We ran N12 on rhombohedral Mg<sub>2</sub>LaTaO<sub>6</sub> in R-3 (under uniaxial strain of +1% in the [11-20] direction) and found that its energy relative to the unstrained cell is 0.768 meV/atom and its uniaxial stress, positive in tension is 2.211 GPa.
When hexagonal SrAuAs in P-6m2 (biaxially strained by +1.2% in the (0001) plane) is calculated with PET-OMAD-S (machine-learned potential), the energy relative to the unstrained cell is 3.917 meV/atom and the mean in-plane stress, positive in tension is 2.123 GPa.
We ran PET-MAD-S 1.6+D3(BJ) (machine-learned potential) on Zr2PtS6 in P-31m (+2% biaxial strain in the (0001) plane) and found that its energy relative to the unstrained cell is 6.970 meV/atom and its mean in-plane stress, positive in tension is 2.527 GPa.
When Ta2NiAs in P21/m (+2% biaxial strain in the (100) plane, other dimensions held) is calculated with MACE-MPA-0 (machine-learned potential), the energy relative to the unstrained cell is 18.70 meV/atom and the mean in-plane stress, positive in tension is 9.245 GPa.
When MoO2 in Pa-3 (+3.6% shear strain between [001] and [110]) is calculated with SevenNet-l3i5 (machine-learned potential), the energy relative to the unstrained cell is 3.585 meV/atom and the shear stress is 2.858 GPa.
When trigonal Co<sub>3</sub>Pt<sub>2</sub> in P-3m1 (biaxially strained by +0.75% in the (0001) plane) is calculated with MACE-MPA-0 (machine-learned potential), the energy relative to the unstrained cell is 1.960 meV/atom and the mean in-plane stress, positive in tension is 3.103 GPa.
We ran PBEsol on tetragonal TiPt<sub>2</sub>Al in P4/mmm (biaxially strained by -3% in the (001) plane) (remark: doubtful) and found that its energy relative to the unstrained cell is 19.62 meV/atom.
We ran MACE-MPA-0+D3(BJ) (machine-learned potential) on rhombohedral HfTiNi<sub>2</sub>Si<sub>2</sub> in R3m (biaxially strained by -1.5% in the (0001) plane) and found that its energy relative to the unstrained cell is 6.439 meV/atom and its mean in-plane stress, positive in tension is -4.725 GPa.
We ran r²SCAN on orthorhombic Sn<sub>3</sub>Ge<sub>4</sub>Si<sub>3</sub> in Imm2 (biaxially strained by +1.5% in the (001) plane) and found that its energy relative to the unstrained cell is 3.955 meV/atom and its mean in-plane stress, positive in tension is 1.705 GPa.
We ran r²SCAN on MgHg2S3 in Cc (+2.4% uniaxial strain along [010], other dimensions held) and found that its energy relative to the unstrained cell is 3.745 meV/atom and its uniaxial stress, positive in tension is 2.064 GPa.
We ran r2SCAN-L on trigonal Hg<sub>2</sub>Be<sub>2</sub>SeTe<sub>3</sub> in P3m1 (biaxially strained by +1.6% in the (10-10) plane) and found that its energy relative to the unstrained cell is 3.753 meV/atom and its mean in-plane stress, positive in tension is 1.396 GPa.
When Pd5ZnBi in P4/mmm (+3% biaxial strain in the (001) plane, other dimensions held) is calculated with r²SCAN, the energy relative to the unstrained cell is 24.81 meV/atom and the mean in-plane stress, positive in tension is 7.062 GPa.